crystal & space group & case & functional & result \\
\hline
monoclinic hafnium zirconium titanium nitride (Hf2ZrTiN4) & C2/m & +1.5% isotropic strain within the (100) plane & r²SCAN & longest center-to-vertex distance in the Ti coordination polyhedron 2.257 Å; lattice strain Δd/d0 of the (100) planes -1.138 % \\
orthorhombic hafnium tungsten titanium silicide (HfWTi2Si4) & Pmm2 & - & r²SCAN & longest center-to-vertex distance in the Ti coordination polyhedron 3.066 Å \\
Ti5CrMn6 & Immm & - & r²SCAN & longest center-to-vertex distance in the Ti coordination polyhedron 2.936 Å \\
orthorhombic titanium iridium silicide (TiIrSi) & Pnma & uniaxial [001] strain of -1% & r²SCAN & longest center-to-vertex distance in the Ti coordination polyhedron 2.929 Å; strain averaged over the two transverse directions 0.336 % \\
orthorhombic Ta3W3Ti2 intermetallic & Immm & - & r²SCAN & longest center-to-vertex distance in the Ti coordination polyhedron 3.337 Å \\
monoclinic titanium vanadium nitride (TiVN2) & C2/m & uniaxial [001] strain of +1.5% & r²SCAN & longest center-to-vertex distance in the Ti coordination polyhedron 2.169 Å; strain averaged over the two transverse directions -0.359 % \\
orthorhombic Ti2V2CN3 & Cmmm & - & r²SCAN & longest center-to-vertex distance in the Ti coordination polyhedron 2.109 Å \\
monoclinic potassium titanium oxide (K2Ti4O9) & C2/m & under 8 GPa & HSE06 & longest center-to-vertex distance in the Ti coordination polyhedron 2.202 Å; ΔV/V0 -8.744 % \\
monoclinic TiRh2Al5 intermetallic & Cm & uniaxial [001] strain of -1.6% & r²SCAN & longest center-to-vertex distance in the Ti coordination polyhedron 3.364 Å; strain averaged over the two transverse directions 0.588 % \\
orthorhombic Ti4CN3 & Cmmm & uniaxial [010] strain of -1.6% & r²SCAN & longest center-to-vertex distance in the Ti coordination polyhedron 2.152 Å; strain averaged over the two transverse directions 0.332 % \\
orthorhombic TiBr2I2 & Cmmm & - & HSE06+D3 & longest center-to-vertex distance in the Ti coordination polyhedron 2.395 Å \\
orthorhombic titanium vanadium nitride (Ti3VN4) & Cmmm & -2.25% isotropic strain within the (001) plane & r²SCAN & longest center-to-vertex distance in the Ti coordination polyhedron 2.099 Å; lattice strain Δd/d0 of the (001) planes 1.445 % \\
monoclinic hafnium zirconium titanium oxide (Hf2ZrTiO8) & Pm & uniaxial [001] strain of +2% & PBEsol & longest center-to-vertex distance in the Ti coordination polyhedron 2.007 Å; strain averaged over the two transverse directions -0.841 % \\
TiRuAl & Amm2 & +3% uniaxial strain along [001] & r²SCAN & longest center-to-vertex distance in the Ti coordination polyhedron 3.205 Å; strain averaged over the two transverse directions -0.937 % \\
orthorhombic hafnium titanium germanide (HfTi3Ge4) & Pmmm & - & r²SCAN & longest center-to-vertex distance in the Ti coordination polyhedron 3.072 Å \\
TiNb4 & C2/m & +0.8% uniaxial strain along [100] & r²SCAN & longest center-to-vertex distance in the Ti coordination polyhedron 3.288 Å; strain averaged over the two transverse directions -0.278 % \\
TiMoGe & Pnma & at 5 GPa & r²SCAN & longest center-to-vertex distance in the Ti coordination polyhedron 3.026 Å; ΔV/V0 -2.550 % \\
ZrTiN2 & C2/m & -3% uniaxial strain along [100] & r²SCAN & longest center-to-vertex distance in the Ti coordination polyhedron 2.283 Å; strain averaged over the two transverse directions 0.841 % \\
orthorhombic Ti12CO3N2 & Cmm2 & under 7.5 GPa & r²SCAN & longest center-to-vertex distance in the Ti coordination polyhedron 2.085 Å; ΔV/V0 -3.394 % \\
orthorhombic Ti2NbNi3Cu3Al3 & Imm2 & under 5 GPa & r²SCAN & longest center-to-vertex distance in the Ti coordination polyhedron 2.544 Å; ΔV/V0 -2.716 % \\